First-principles data

| crystal | space group | theory | remark | result |
|---|---|---|---|---|
| YSc3Al8 | P3m1 | r2SCAN meta-GGA | - | reflection dip wavelength λ_dip 430 nm; dip reflectivity R_dip 54 % |
| Fr₂RbCrF₆ | Fm3̄m | r2SCAN+U | - | electron effective mass 4.70 mₑ |
| Ti2PdAu2 | C2/m | r2SCAN meta-GGA | - | density of states at the Fermi energy 0.50 per eV per atom |
| BaYIn | P4/nmm | r2SCAN meta-GGA | metallic, and in good metals electrons carry most of the heat | bulk/shear modulus ratio 1.90; compressional wave velocity 3.21 km s⁻¹; shear sound velocity 1.79 km s⁻¹; average sound velocity 1.99 km s⁻¹; T_Debye 175 K; minimum lattice contribution to the thermal conductivity 0.33 W m-1 K-1 |
| LaGaAl | Pnma | r2SCAN meta-GGA | - | real part of the relative permittivity at 633 nm 1.6; ε″(633 nm) 22 |
| Pd₃AuB | Pm3̄m | r2SCAN meta-GGA | - | ΔEf -0.14 eV/atom |
| NaMgBO₃ | C2/c | r2SCAN meta-GGA | - | electron effective mass 0.48 mₑ |
| C₁₇H₁₂O₃S | P2₁ | r2SCAN+rVV10 | - | convex hull distance ΔE_hull 214 meV/atom; cohesive energy 5.31 eV/atom; calculated density 1.53 g/cm^3 |
| CaNi5P2 | Immm | r2SCAN meta-GGA | metallic, and in good metals electrons carry most of the heat | bulk/shear modulus ratio 2.02; compressional wave velocity 6.18 km s⁻¹; shear sound velocity 3.38 km s⁻¹; average sound velocity 3.77 km s⁻¹; T_Debye 479 K; minimum lattice contribution to the thermal conductivity 1.3 W m-1 K-1 |
| LaNi₆In₆ | Immm | r2SCAN meta-GGA | - | La 5d contribution to N(EF) in states per eV per La atom 0.81; La 4f contribution to N(EF) in states per eV per La atom 0.079; Ni 3d contribution to N(EF) in states per eV per Ni atom 0.63; In 5s contribution to N(EF) in states per eV per In atom 0.041; In 5p contribution to N(EF) in states per eV per In atom 0.40 |
| NbFeSi | Cmcm | r2SCAN meta-GGA | - | average volume of niobium atoms by Bader partitioning 14.4 Å^3; average volume of iron atoms by Bader partitioning 12.2 Å^3; average volume of silicon atoms by Bader partitioning 15.2 Å^3 |
| CoTe | P4/nmm | r2SCAN+rVV10 | - | shortest Co–Te bond length 2.52 angstrom |